{"compound": "a-In–Ga–Zn–O with cation ratio In:Ga:Zn = 2:1:1", "system": "O atom (bonded to 1 In, 1 Ga and 1 Zn; 2.74 Å from the defect) at an O vacancy holding one H (charge +1; as H on metal; the missing O was bonded to 2 In and 1 Ga; nearest metals In at 2.1 Å, In at 2.1 Å, Ga at 2.8 Å, Zn at 3.7 Å and Ga at 3.9 Å)", "method": "HSE06 on r2SCAN geometries", "remark": "such values missed their lab check; a learned potential made the glass; includes a lasting rearrangement of the glass", "NQCC C_Q for ¹⁷O [MHz]": 5.38}
{"compound": "hexagonal silicon carbide", "space_group": "#186", "system": "one As atom in place of C at a (4,4) stacking fault (quadruple Shockley type) on the (0001) plane, charge state +1 in 4H, measured from its bulk cubic site on whichever side of the polar fault is lower in energy, Zhdanov numbers listed towards the Si-terminated face", "method": "HSE06 on r2SCAN geometries (VASP)", "remark": "not checked against measurements; uncertain by about 0.01 eV from the potential step across the fault", "site energy at 0.9 Å from the fault center toward the cation face (hexagonal stacking) [eV]": 0.138, "site energy E_site in cubic (ABC) stacking at a distance of 1.6 Å from the central plane of the fault in the anion-face direction [eV]": 0.173, "site energy E_site in cubic (ABC) stacking at a distance of 4.1 Å from the central plane of the fault in the anion-face direction [eV]": 0.106}
{"compound": "reaction Ti(CH3)Cl3(g) + 13/2 [AlH(CH3)2]2(g) → Al3Ti(s) + 7 Al(CH3)3(g) + 3 Al(CH3)2Cl(g) + 13/2 H2(g)", "method": "r2SCAN+rVV10//rev-vdW-DF2", "remark": "this method missed its lab check, putting depositions too far uphill", "electronic reaction energy ΔEr [eV]": 3.21, "reaction Gibbs energy at 200 °C with all gaseous species at partial pressures of 1 bar [eV]": -3.32, "reaction Gibbs energy at 300 °C with all gaseous species at partial pressures of 1 bar [eV]": -4.58, "reaction Gibbs energy at 400 °C with all gaseous species at partial pressures of 1 bar [eV]": -5.83}
{"compound": "TiN(111) capped by 1 ML O in the next-layer N positions, with one in three O bearing H", "system": "inhibitor layer of trimethoxy(propyl)silane (bound by Si(nPr)(OMe)3 + H* → SiC5H13O2* + CH4O), A = 1.62 nm² per cell", "method": "r2SCAN+rVV10", "remark": "this method missed its lab check on layers' densities and losses", "saturation coverage, until sites run out or further molecules gain over 0.5 eV less than the first [molecules per nm²]": 1.8}
{"compound": "titanium–cobalt neutral-atom pair in isolation", "system": "lowest of the calculated electronic states", "method": "scalar-relativistic r2SCAN", "energy spacing of the two most stable electronic configurations identified at an interatomic distance of 1 Å [eV]": 0.38, "energy spacing of the two most stable electronic configurations identified at an interatomic distance of 1.1 Å [eV]": 0.18, "energy spacing of the two most stable electronic configurations identified at an interatomic distance of 1.2 Å [eV]": 0.07, "energy spacing of the two most stable electronic configurations identified at an interatomic distance of 1.3 Å [eV]": 0.19, "energy spacing of the two most stable electronic configurations identified at an interatomic distance of 1.4 Å [eV]": 0.10, "energy spacing of the two most stable electronic configurations identified at an interatomic distance of 1.5 Å [eV]": 0.06}
{"compound": "cubic nickel monoaluminide", "space_group": "#221", "system": "random distribution of nickel vacancies, concentration 12% on the nickel sublattice, 6.1 per 100 sites overall, frozen ions, orientationally averaged", "method": "LDA + Kubo-Greenwood on PBEsol geometries", "remark": "not checked against measurements", "residual electrical resistivity [μΩ·cm]": 20.0, "residual resistivity per unit defect concentration [μΩ cm per % of sites]": 3.3}
{"compound": "gas-phase dissociative electron attachment e⁻ + SiMe3(OMe) → SiMe3 + OCH3⁻", "method": "PBE0-D3(BJ)//ωB97X-D3(BJ)", "remark": "not checked against measurements", "thermochemical threshold at 0 K [eV]": 3.36}
{"compound": "gas-phase ion-pair formation e⁻ + Ni(C2Me2)(CO)2 → Ni(C2Me2)(CO)⁻ + CO⁺ + e⁻", "system": "C2Me2: 2-butyne", "method": "PBE0-D3(BJ)//ωB97X-D3(BJ)", "remark": "not checked against measurements; the double hybrid and the other functionals disagree", "thermochemical threshold at 0 K [eV]": 15.12}
{"compound": "monoclinic ZrO2, space group P21/c, with Al on 6.25% and Ta on 6.25% of cation sites", "system": "film constrained in plane to the (001) net of the polar phase, biaxially strained by -2%, own lowest-energy orientation, alloy modeled by one Zr28Al2Ta2O64 SQS", "method": "DFT (LDA)", "remark": "not checked against measurements", "tr(ε^S)/3 (static, relative)": 19.1, "static permittivity normal to the film at fixed strain, with its long axis along the film's normal and its twofold axis in the film's plane": 16.0, "average ion-clamped dielectric constant ε∞": 5.30, "ε_min^S (static, smallest principal value)": 15.8, "intermediate principal low-frequency dielectric constant at constant strain, ionic plus electronic": 20.3, "greatest principal value of the static relative permittivity tensor at zero strain change": 21.0}
{"compound": "amorphous InGaZnO4 (a-InGaZnO4)", "system": "Ga atom (bonded to 4 O; 2.24 Å from the defect) at an O vacancy holding one H (charge +1; as H on metal; the missing O was bonded to 3 In and 1 Ga; nearest metals In at 2.1 Å, In at 2.2 Å, Ga at 2.3 Å, In at 2.3 Å and Ga at 3.3 Å)", "method": "DFT-r2SCAN", "remark": "such values missed their lab check; a learned potential made the glass", "⁷¹Ga quadrupole coupling C_Q (eQV_zz/h) [MHz]": -23.4, "EFG asymmetry parameter η": 0.86}
{"compound": "C40 TaSi2(0001) / 7 atomic planes of Ta-terminated rock-salt TaN(111) / C40 TaSi2(0001) junction", "system": "layers given from bottom to top, coincidence supercell of 3:7:3 surface cells, strain ≤ 0.4%, close-packed directions rotated by 17° then 17° from one crystal to the next", "method": "DFT-r2SCAN", "remark": "an idealized interface", "interplanar spacing across the interface between the lower TaSi2 and the TaN [Å]": 2.30, "closest Si-N approach between the lower TaSi2 and the TaN [Å]": 3.55, "closest Si-Ta approach between the lower TaSi2 and the TaN [Å]": 2.48, "closest Ta-N approach between the lower TaSi2 and the TaN [Å]": 3.74, "shortest Ta-Ta distance (between the lower TaSi2 and the TaN) [Å]": 2.71}
{"compound": "m-ZrO2(-111) hydroxylated with 4.5 bridging OH nm⁻²", "system": "reaction O-H* + SiMe3(NMe2) → O-SiMe3* + HNMe2 (SiMe3(NMe2) = (dimethylamino)trimethylsilane), cell footprint 1.33 nm², gas pressure set to 10 Pa", "method": "transition-state theory on r2SCAN+rVV10", "remark": "this method missed its lab check on sticking probabilities", "log10 of the backward rate constant (s⁻¹) at 250 °C": -1.2, "log10 of the reaction probability at 250 °C": -5.4}
{"compound": "a-In–Ga–Zn–O with cation ratio In:Ga:Zn = 1:4:1", "system": "Ga atom (bonded to 4 O; 3.80 Å from the defect) at an O vacancy (charge 0; the missing O was bonded to 1 In and 1 Ga; nearest metals Ga at 1.6 Å, In at 1.7 Å, Ga at 2.8 Å, Zn at 3.0 Å and Ga at 3.7 Å)", "method": "LAK on r2SCAN geometries", "remark": "such values missed their lab check; a learned potential made the glass", "⁷¹Ga quadrupole coupling C_Q (eQV_zz/h) [MHz]": 15.2}
{"compound": "atomic Cu adsorbed on Al-terminated θ-CuAl2(001) precovered with 3.4 CH3CH(CH2)CH3 per nm²", "system": "in-plane cell area 1.46 nm²", "method": "rev-vdW-DF2", "remark": "the surface itself rearranges", "nearest surface Al distance from adsorbate Cu [Å]": 2.43}
{"compound": "a free-standing (010) film of 6 cation layers cut from monoclinic (P21/c) HfO2", "system": "with 2 NH3 taken up on each face per 26 Å² cell", "method": "r2SCAN+rVV10", "remark": "the same calculation in HSE06 missed its lab check; sensitive to the arrangement of H; the k-mesh can miss a band edge", "bulk-referenced ionization potential (average of the two surfaces) [eV]": 4.71}
{"compound": "the gas-phase reaction Hhfac → CF3CCC(CF3)O + H2O", "system": "Hhfac: hexafluoroacetylacetone (enol), hfac: hexafluoroacetylacetonate", "method": "r2SCAN-D4//PBE0-D3(BJ)", "remark": "the same calculation in ωB97M-V missed its lab check on main-group barriers", "ΔH‡ at 298 K for one step [kJ/mol]": 353.8}
{"compound": "Pca2₁ HfO2 with In on 3.12% and Ta on 3.12% of the cation sites", "system": "zero external stress, single Hf30InTaO64 SQS cell, lowest-lying free (unconstrained) switching path found, 32-f.u. cell", "method": "DFT-r2SCAN", "remark": "not checked against measurements", "ferroelectric switching barrier [meV per formula unit]": 63.5}
{"compound": "GaN(0001), with OH on three in four of the top Ga atoms and H2O on the rest, after adsorbing 3.8 HF per nm²", "system": "reaction HF(g) → HF(surface, split or whole), 1.05 nm² cell", "method": "HSE06//r2SCAN+rVV10", "remark": "not checked against measurements; a rebuilt layer, which a real surface needn't reach; the polar slab has an unscreened field; the starting surface has a lower form", "integral reaction energy at this coverage, averaged from zero coverage [eV]": -0.90, "average reaction energy from 1.9 per nm² to this coverage [eV]": -0.78}
{"compound": "adsorbed CHC(O)CHCCHC on Ru(0001)", "method": "rev-vdW-DF2", "nearest surface Ru distance from adsorbate C [Å]": 1.99, "nearest surface Ru distance from adsorbate O [Å]": 2.03, "maximum C–C bond distance in the adsorbate [Å]": 1.47, "d(C–O) in the adsorbate [Å]": 1.32}
{"compound": "the aqueous equilibrium [TiO(H2O)5]²⁺ + H3PO4 ⇌ [TiO(H3PO4)(H2O)4]²⁺ + H2O", "system": "ligand, in any protonation state: phosphate", "method": "LC-ωPBE-D3(BJ)/SMD//B3LYP-D4 with no outer waters", "remark": "not checked against measurements, and ωB97M-V/SMD's mean absolute error on binding constants is 8.1 log units", "logarithm of the equilibrium constant (log_10 K) at 25 °C": 0.7}
{"compound": "S substituting for Al at the Σ11 (113)[1-10] symmetric tilt grain boundary in L12 Al3Sc", "system": "0.9 solute atoms/nm²", "method": "RPBE", "remark": "not checked against measurements", "segregation energy relative to the equivalent site in bulk Al3Sc (negative if bound), most stable site [eV]": -0.86}
{"compound": "surface reaction SiHOCH(CH2N(CH3)2)(CH3)(ads) → SiOCH(CH2N(CH3)2)(CH3)(ads) + H(ads) on NiSi2(111) with Si termination", "method": "RPBE//rev-vdW-DF2", "ETS − EIS, with the adsorbed reactant as initial state [eV]": 0.28}
{"compound": "hexagonal boron nitride", "system": "substitutional carbon impurity at the boron site (CB)", "method": "DD-RSH-CAM", "shortest C–N bond length, q = +1 [Å]": 1.36, "C displacement from the ideal lattice site, charge state +1 [Å]": 0.00, "shortest C–N bond length, q = 0 [Å]": 1.40, "C displacement from the ideal lattice site, charge state 0 [Å]": 0.01, "shortest C–N bond length, q = -1 [Å]": 1.48, "C displacement from the ideal lattice site, charge state -1 [Å]": 0.47}
{"compound": "gas-phase reaction FeCpEt(CO)2 → FeCp(CO)2 + Et", "method": "a collision-limit estimate on r2SCAN-D4//PBE0-D3(BJ)", "remark": "not checked against measurements", "log10 of the upper limit to the high-pressure-limit rate constant (s⁻¹) at 200 °C": 2.8, "log10 of the upper limit to the high-pressure-limit rate constant (s⁻¹) at 300 °C": 5.9, "log10 of the upper limit to the high-pressure-limit rate constant (s⁻¹) at 400 °C": 8.0}
{"compound": "amorphous In-Zn oxide (In:Zn = 2:1)", "system": "In atom (bonded to 4 O and 1 H; to 5 O without the defect; 1.82 Å from the defect) at interstitial H (charge -1; as H on metal; nearest metals Zn at 1.7 Å, In at 1.8 Å, Zn at 3.0 Å, In at 3.2 Å and In at 3.3 Å)", "method": "DFT-r2SCAN", "remark": "such values missed their lab check, which had only other elements; a learned potential made the glass; usually not the lowest form at this charge", "nuclear quadrupole interaction constant C_Q(¹¹⁵In) [MHz]": 177, "EFG asymmetry parameter η": 0.75}
{"compound": "anatase TiO2 with 1 Ti replaced by Ce in a supercell of 16 formula units", "system": "stress-free, space group C2, the ideal anatase cell's axes a ≤ b", "method": "r2SCAN+rVV10", "remark": "not checked against measurements; the cell is polar, so this may be a frozen ferroelectric's response; includes local shifts around the defects", "ionic dipole moment per unit volume from formal charges [μC cm⁻²]": 1.2}
{"compound": "NiSi", "space_group": "Pnma", "system": "MnP-type structure, axes b < a < c, in tension along [100], other stresses relaxed", "method": "DFT-PBEsol", "remark": "the same calculation in r2SCAN missed its lab check; not well converged with the k-mesh, so an early peak may not be real", "ideal tensile strength σ_ideal at the first Cauchy stress maximum [GPa]": 4.51}
{"compound": "a-In–Ga–Zn–O with cation ratio In:Ga:Zn = 2:2:1", "system": "In atom (neighbours O at 2.12, 2.14, 2.22, 2.23, 2.24 and 2.29 Å; nearest metal Ga at 3.03 Å; 3.29 Å from the defect) at interstitial H (charge +1; as a hydroxyl; nearest metals Ga at 2.4 Å, In at 2.5 Å, Ga at 2.7 Å, Ga at 2.8 Å and In at 3.2 Å)", "method": "LAK on r2SCAN geometries", "remark": "such values missed their lab check, which had only other elements; a learned potential made the glass; the sign means little, as η is near 1", "nuclear quadrupole interaction constant C_Q(¹¹⁵In) [MHz]": 118, "EFG asymmetry parameter η": 0.90}
{"compound": "freestanding AlN thin film with (100) surfaces and 9 cation layers derived from the Fm-3m rocksalt structure", "system": "without adsorbed species", "method": "r2SCAN+rVV10", "remark": "the same calculation in HSE06 missed its lab check; the k-mesh can miss a band edge", "bulk-referenced ionization potential (average of the two surfaces) [eV]": 4.85}
{"compound": "Ga-substituted wurtzite AlN (50% cation-site substitution)", "system": "zero external stress, random alloy modelled by one Al24Ga24N48 SQS, no domain walls", "method": "r2SCAN+rVV10", "clamped-ion piezoelectric coefficient e33 [C m⁻²]": -0.67, "ionic contribution to the piezoelectric coefficient e33 [C m⁻²]": 1.75, "frozen-ion elastic constant C33 [GPa]": 476}
{"compound": "amorphous In2O3 (a-In2O3)", "system": "In atom (bonded to 6 O at 2.13 to 2.18 Å), quenched structure 1, no defects", "method": "LAK on r2SCAN geometries", "remark": "such values missed their lab check, which had only other elements; a learned potential made the glass", "nuclear quadrupole interaction constant C_Q(¹¹⁵In) [MHz]": -111}
{"compound": "the reactant complex of the gas-phase oxidative addition Ru(CO)4 + CH3CH2I → Ru(C2H5)I(CO)4", "system": "singlet", "method": "r2SCAN-D4//ωB97X-D3(BJ)", "remark": "not checked against measurements", "enthalpy minus the summed enthalpies of the isolated reactants, all at 298 K [kJ/mol]": -74.2}